Computed values

With N12, we obtain for the point defect Hg_Zn (site 2 of 3) in monoclinic Zn3Cd2Mg3Se8 (Pm, monoclinic) (1 in 6) (remark: doubtful: it includes the strain energy of another functional's geometry) a substitution energy of 0.9 eV.

With vdW-DF2, we obtain for Ag substituting for Cd in stannite Cu2CdGeSe4 (I-42m) (1 in 5) (remark: doubtful: it includes the strain energy of another functional's geometry) a substitution energy of 0.8 eV.

With DFT (PBEsol), we obtain for the point defect Si_As in trigonal Y5As3 (P-31m, trigonal) (1 in 18) a substitution energy of 1.1 eV.

Calculations on the (11-20) face of rhombohedral In2SrP2 (R-3m, rhombohedral) (6.1 Å film) with PET-OMAD-S (machine-learned potential) yield a specific surface energy of 0.8 J/m^2.

With HSE06 hybrid DFT, we obtain for Si substituting for Sn in SnGe6 (P-1) (1 in 4) (remark: doubtful: it includes the strain energy of another functional's geometry) a substitution energy of -0.2 eV.

With r2SCAN+D3(BJ), we obtain for a sheet of AgBSe2 an EA of 4.0 eV.

With HSE06 hybrid DFT, we obtain for tetragonal SnMgP (P4/nmm, tetragonal) an electronic density of states near the Fermi level (within about 0.2 eV) of 0.203 states/eV per atom.

With r2SCAN meta-GGA, we obtain for the neutral point defect V_C (site 2 of 4) in monoclinic MoNbZr6C8 (C2/m, monoclinic) (48-atom cell) an electronic density of states near the Fermi level (within about 0.4 eV) of 0.229 states/eV per atom.

Calculations on the neutral point defect V_N in trigonal U2N2Te (P-3m1, trigonal) (30-atom cell, from the pure elements) with rVV10 yield an E_f of 3.8 eV.

Calculations on the (001) surface of LiScSi2O6 (C2/c) (10.1 Å film) with MS-PBEl yield an ionization potential of 5.8 eV.

With r2SCANh, we obtain for the neutral point defect O_i in monoclinic Sn4PbMgSe6 (P2/m, monoclinic) (24-atom cell) a calculated largest eigenvalue gap in the neighborhood of the Fermi level of 0.242 eV and a calculated gap between the highest occupied and lowest unoccupied levels of 0.242 eV.

With r2SCAN meta-GGA, we obtain for the (001) face of orthorhombic SnCa2Ba (Cmcm, orthorhombic) (13.5 Å film) a mean NN distance of 3.377 Å, a slab thickness between the outermost nuclei of 12.53 Å and a shortest nearest-neighbor distance of 3.191 Å.